First-principles data

crystal; symmetry; case; method; remark; result
GeS3Se5Sn3; P3m1, trigonal; neutral V_Se (site 3 of 5), 48-atom cell; TM; doubtful; "net spin magnetic moment per cell 0.128 Bohr magnetons; highest spin moment of any atom 0.022 Bohr magnetons"
Cl2FrK; R-3m, rhombohedral; Ba_K, 1 in 7; BEEF-vdW; doubtful: the moment doesn't fit the electron count, so bands are partly filled on this k-mesh; "net spin magnetic moment per cell 0.749 Bohr magnetons; highest spin moment of any atom 0.051 Bohr magnetons"
Al4AsNP2; Cm, monoclinic; neutral V_P (site 2 of 2), 32-atom cell; GGA-PBEsol; doubtful: the moment doesn't fit the electron count, so bands are partly filled on this k-mesh; "net spin magnetic moment per cell 0.779 Bohr magnetons; highest spin moment of any atom 0.070 Bohr magnetons"
C3Cr2N3Ti4; P3m1, trigonal; Si_C (site 3 of 3), 1 in 12; HSE; -; "net spin magnetic moment per cell 15.15 Bohr magnetons; highest spin moment of any atom 2.623 Bohr magnetons"
Al3In4P5Sb2; Cm, monoclinic; neutral V_Al (site 3 of 3), 42-atom cell; LDA; doubtful; "net spin magnetic moment per cell 0.380 Bohr magnetons; highest spin moment of any atom 0.074 Bohr magnetons"
Ba3HfSn2O9; P-3m1; V substituting for Sn, 1 in 6; r²SCAN; -; "net spin magnetic moment per cell 1 Bohr magnetons; highest spin moment of any atom 0.906 Bohr magnetons"
cubic BiK3; Fm-3m, cubic; neutral Cu_i, 32-atom cell; r²SCAN; doubtful: the moment doesn't fit the electron count, so bands are partly filled on this k-mesh; "net spin magnetic moment per cell 0.500 Bohr magnetons; highest spin moment of any atom 0.038 Bohr magnetons"
Y3Sc4InN8; Cm; neutral Sc vacancy (site 1 of 4), 32-atom cell; r²SCAN; doubtful: the moment doesn't fit the electron count, so bands are partly filled on this k-mesh; "net spin magnetic moment per cell 1.452 Bohr magnetons; highest spin moment of any atom 0.320 Bohr magnetons"
F7FrTl2; Cmmm, orthorhombic; neutral F_i, 30-atom cell; r²SCAN; -; "net spin magnetic moment per cell 1 Bohr magnetons; highest spin moment of any atom 0.669 Bohr magnetons"
As4K7Ta; Pmn2_1, orthorhombic; neutral V_As (8-fold site), 24-atom cell; GGA-PBEsol; -; "net spin magnetic moment per cell 1 Bohr magnetons; highest spin moment of any atom 0.193 Bohr magnetons"
B-Ta2O5; C2/c; Ga substituting for Ta, 12.5% Ga; r²SCAN; -; "net spin magnetic moment per cell 2 Bohr magnetons; highest spin moment of any atom 0.772 Bohr magnetons"
WMo3Se8; P-6m2; Sb substituting for W, 1 in 4; HSE06+D3(BJ); -; "net spin magnetic moment per cell 1 Bohr magnetons; highest spin moment of any atom 0.244 Bohr magnetons"
CrS3Sc; R-3, rhombohedral; neutral V_Sc, 30-atom cell; GGA-PBEsol; -; "net spin magnetic moment per cell 15 Bohr magnetons; highest spin moment of any atom 2.657 Bohr magnetons"
Br6K2RbSb; R3, rhombohedral; Se_Br (site 2 of 2), 1 in 18; r²SCAN; -; "net spin magnetic moment per cell 1 Bohr magnetons; highest spin moment of any atom 0.178 Bohr magnetons"
AuClI2Rb4; P2/m, monoclinic; Se_Cl, 1 in 4; r²SCAN; -; "net spin magnetic moment per cell 1 Bohr magnetons; highest spin moment of any atom 0.846 Bohr magnetons"
CsHS; I4/m, tetragonal; Bi_S, 1 in 8; LAK; -; "net spin magnetic moment per cell 1 Bohr magnetons; highest spin moment of any atom 0.562 Bohr magnetons"
Ga2Ru; Fddd, orthorhombic; Co_Ru, 1 in 16; r²SCAN; -; "net spin magnetic moment per cell 1 Bohr magnetons; highest spin moment of any atom 0.926 Bohr magnetons"
Be3SeTe5Zn3; P3m1, trigonal; I_Te (site 5 of 5), 1 in 15; BEEF-vdW; doubtful; "net spin magnetic moment per cell 0.232 Bohr magnetons; highest spin moment of any atom 0.024 Bohr magnetons"
NaO2Rb5Te; P4/mmm, tetragonal; neutral V_Rb (12-fold site), 36-atom cell; r²SCAN; doubtful; net spin magnetic moment per cell 1 Bohr magnetons
BiSb3Se4Te2; -; As_Te (next to 1 Bi and 5 Sb) in a sheet, 1 in 4; LAK; doubtful: the moment doesn't fit the electron count, so bands are partly filled on this k-mesh; "net spin magnetic moment per cell 0.778 Bohr magnetons; highest spin moment of any atom 0.132 Bohr magnetons"
Gd3InO6; R-3, rhombohedral; Zn_In (site 2 of 2), 1 in 4; GGA-PBEsol; -; "net spin magnetic moment per cell 83 Bohr magnetons; highest spin moment of any atom 6.829 Bohr magnetons"
CrHO2; Cc, monoclinic; neutral V_Cr, 32-atom cell; GGA-PBEsol; doubtful: the moment doesn't fit the electron count, so bands are partly filled on this k-mesh; "net spin magnetic moment per cell 1.41 Bohr magnetons; highest spin moment of any atom 2.257 Bohr magnetons"
Ca2I6Pb; P-31m, trigonal; neutral V_Ca, 27-atom cell; HSE03; doubtful; net spin magnetic moment per cell 0.000 Bohr magnetons
AlGaIn4P6; P3m1, trigonal; neutral V_P (site 4 of 6), 48-atom cell; MS-B86bl; doubtful; "net spin magnetic moment per cell 0.333 Bohr magnetons; highest spin moment of any atom 0.053 Bohr magnetons"
Mg3O8Zn5; R3m, rhombohedral; neutral V_Zn (site 2 of 5), 48-atom cell; WC; -; "net spin magnetic moment per cell 1.965 Bohr magnetons; highest spin moment of any atom 0.407 Bohr magnetons"
Ba3F3Se; R-3, rhombohedral; Sb_Se, 1 in 4; r²SCAN; -; "net spin magnetic moment per cell 0.990 Bohr magnetons; highest spin moment of any atom 0.019 Bohr magnetons"
Ge3HfN8Si2; C2/m, monoclinic; C_N (next to 1 Ge, 1 Hf and 2 Si), 1 in 16; GGA-PBEsol; -; "net spin magnetic moment per cell 0.916 Bohr magnetons; highest spin moment of any atom 0.193 Bohr magnetons"
titanite-type CaGe2O5; C2/c, monoclinic; Re_Ca, 25% Re; GGA-PBEsol; doubtful: the moment doesn't fit the electron count, so bands are partly filled on this k-mesh; "net spin magnetic moment per cell 3.37 Bohr magnetons; highest spin moment of any atom 1.856 Bohr magnetons"
Ge5Si7Sn4; P3m1, trigonal; neutral V_Si (site 2 of 7), 48-atom cell; GGA-PBEsol; doubtful: the moment doesn't fit the electron count, so bands are partly filled on this k-mesh; "net spin magnetic moment per cell 0.743 Bohr magnetons; highest spin moment of any atom 0.083 Bohr magnetons"
Cl5Cs2Ni; I4mm, tetragonal; neutral V_Cs, 32-atom cell; HSE; -; net spin magnetic moment per cell 3 Bohr magnetons
Ga6N2P3As; P3m1; Si substituting for As, 1 in 4; r²SCAN; doubtful: the moment doesn't fit the electron count, so bands are partly filled on this k-mesh; "net spin magnetic moment per cell 0.556 Bohr magnetons; highest spin moment of any atom 0.105 Bohr magnetons"
CuGeF6; P-1; neutral Cu-on-Ge antisite, 32-atom cell; SOGGA11; doubtful; "net spin magnetic moment per cell 3 Bohr magnetons; highest spin moment of any atom 0.868 Bohr magnetons"